DFT results

crystal, symmetry, case, method, remark, result
cubic RuAl (ruthenium aluminide), Pm-3m, "lithium diffusion by exchange with a vacancy, on Ru's site, paired with a vacancy of Ru", r²SCAN, this method missed its lab check; an upper bound, activation energy of diffusion at a fixed vacancy concentration 2.00 eV
amorphous InGaZnO4 generated with a cooling rate of 270 K/ps, -, "In atom (neighbours O at 2.04, 2.13 and 2.26 Å; nearest metal Ga at 3.26 Å; 3.55 Å from the defect) with the most spin in its sphere at an O vacancy holding one H (charge 0; as H on metal; the missing O was bonded to 2 In, 1 Ga and 1 Zn; nearest metals Ga at 1.8 Å, Zn at 1.8 Å, In at 2.3 Å, In at 3.5 Å and In at 3.6 Å)", HSE06 on r2SCAN geometries, a learned potential made the glass; this form is never the stable one in HSE06, net s spin on the atom (in its PAW sphere) 0.172 electrons; net p spin on the atom (in its PAW sphere) 0.086 electrons; net d spin on the atom (in its PAW sphere) 0.007 electrons
tetragonal (P42/nmc) HfO2 with Sm on 12.5% of the cation sites and compensating vacancies on 3.12% of the O sites, -, "stress-free, one quasi-random Hf28Sm4O62 cell", HSE, "not checked against measurements; the tetragonal cell is distorted, and is tetragonal only on average; nearer to cubic than to tetragonal", mean optical permittivity 4.38
N2O on a suspended single layer of MoS2, -, "coverage 0.72 per nm², intact", HSE06-D3//r2SCAN+rVV10, not checked against measurements, adsorption energy (negative if bound) -0.22 eV